{"compound": "monoclinic ordered Sc0.25In0.25Al0.5N", "space_group": "Pm", "system": "neutral Sc self-interstitial (Sc_i), 32-atom simulation cell, with respect to the elemental phases", "method": "PET-OMat-S (machine-learned potential)", "formation enthalpy [eV]": 2.5}
{"compound": "tetragonal ordered W0.5Mo0.5O3", "space_group": "P4/n", "system": "neutral Mo antisite on the W site (Mo_W), 32-atom simulation cell, with respect to the elemental phases", "method": "SCAN", "remark": "doubtful: it includes the strain energy of another functional's geometry", "formation enthalpy [eV]": 0.7}
{"compound": "CoNiSi2As2", "space_group": "R3m", "system": "neutral As vacancy (next to 3 Co, 1 Ni and 6 Si), 24-atom cell, from the pure elements", "method": "GGA-PBE", "formation enthalpy [eV]": 1.1}
{"compound": "rhombohedral ordered Sn0.125Ge0.625Si0.25", "space_group": "R3m", "system": "neutral Si antisite on the Ge site (Si_Ge) (site 4 of 5), 32-atom simulation cell, with respect to the elemental phases", "method": "TPSS", "remark": "doubtful: it includes the strain energy of another functional's geometry", "formation enthalpy [eV]": 0.1}
{"compound": "β-calcium digermanide", "system": "neutral Ca self-interstitial (Ca_i), 24-atom host supercell, Ca-rich regime", "method": "vdW-DF-cx", "remark": "doubtful: it includes the strain energy of another functional's geometry", "formation enthalpy [eV]": 1.9}
{"compound": "HfZr3O8", "space_group": "Pmm2", "system": "neutral Hf-on-Zr antisite (site 2 of 2), 24-atom cell, from the pure elements", "method": "GGA-PBEsol", "formation enthalpy [eV]": -0.3}
{"compound": "rock-salt rubidium bromide", "space_group": "Fm-3m", "system": "neutral Rb self-interstitial (Rb_i), 32-atom host supercell, Br-rich regime", "method": "PET-OMat-S (machine-learned potential)", "formation enthalpy [eV]": 4.9}
{"compound": "monoclinic HfZr3NbN5", "space_group": "Cm", "system": "neutral Zr-site vacancy (V_Zr) (site 3 of 3), 30-atom simulation cell, with respect to the elemental phases", "method": "GGA-PBE", "remark": "doubtful: it includes the strain energy of another functional's geometry", "formation enthalpy [eV]": 2.4}
{"compound": "IrO2", "space_group": "P42/mnm", "system": "neutral O vacancy, 24-atom cell, O-rich", "method": "SevenNet-0 (machine-learned potential)", "formation enthalpy [eV]": 3.1}
{"compound": "GeIn2Te4", "system": "neutral Te antisite on the In site (Te_In) in a sheet, 28-atom simulation cell, with respect to the elemental phases", "method": "DFT-LDA", "remark": "doubtful: it includes the strain energy of another functional's geometry", "formation enthalpy [eV]": 0.8}
{"compound": "tetragonal ordered AlP0.5As0.25Sb0.25", "space_group": "P-42m", "system": "neutral Al-site vacancy (V_Al), 32-atom simulation cell, with respect to the elemental phases", "method": "PW91", "remark": "doubtful: it includes the strain energy of another functional's geometry", "formation enthalpy [eV]": 3.5}
{"compound": "tetragonal LiTi2O4", "space_group": "I41/amd", "system": "neutral Li antisite on the Ti site (Li_Ti), 28-atom simulation cell, with respect to the elemental phases", "method": "GGA-PBE", "remark": "doubtful: it includes the strain energy of another functional's geometry", "formation enthalpy [eV]": 0.7}
{"compound": "chalcopyrite copper gallium disulfide", "system": "neutral H at an interstitial site (H_i), 32-atom simulation cell, with respect to the elemental phases", "method": "rSCAN", "remark": "doubtful: it includes the strain energy of another functional's geometry", "formation enthalpy [eV]": 1.7}
{"compound": "trigonal In2AlP2As", "space_group": "P-3m1", "system": "neutral Al-site vacancy (V_Al), 24-atom simulation cell, with respect to the elemental phases", "method": "DFT-LDA", "formation enthalpy [eV]": 2.6}
{"compound": "TiSi", "space_group": "Cmmm", "system": "neutral Si-on-Ti antisite, 32-atom cell, Ti-rich", "method": "WC", "remark": "doubtful: it includes the strain energy of another functional's geometry", "formation enthalpy [eV]": 2.5}
{"compound": "monoclinic ordered In0.2Al0.8Sb", "space_group": "Cm", "system": "neutral Al-site vacancy (V_Al) (site 3 of 4), 30-atom simulation cell, with respect to the elemental phases", "method": "GGA-PBEsol", "formation enthalpy [eV]": 2.4}